Computed values

[r2SCAN] Lu2U3O10 [C2/m]: net spin moment = 0.27 Bohr magnetons per atom
[r2SCAN+U] MnGa4O8 [C2/m] (remark: the magnetic order is undecided): largest local moment = 2.61 μB, μ_0M_s = 0.25 T, lowest energy among non-FM spin configurations, referenced to FM = 0.0 meV per magnetic atom